compound, case, method, remark, cation–anion polar displacement along the film normal in cation plane 2 [Å], cation–anion polar displacement along the film normal in cation plane 3 [Å], cation–anion polar displacement along the film normal in cation plane 4 [Å], cation–anion polar displacement along the film normal in cation plane 5 [Å], cation–anion polar displacement along the film normal in cation plane 6 [Å], cation–anion polar displacement along the film normal in cation plane 7 [Å]
orthorhombic (Pca2_1) Hf0.5Zr0.5O2(001) ferroelectric capacitor with W(110) electrodes at zero bias, "8 cation planes thick, ordered alloy, bcc W strained to fit the film, abrupt single-domain model, polarization counted from cubic fluorite, with 1/2 N added for each outermost cation at its top interface, polarized away from the top interface, planes counted from the interface that the polarization points away from", r2SCAN+rVV10, not checked against measurements, 0.28, 0.30, 0.30, 0.31, 0.31, 0.31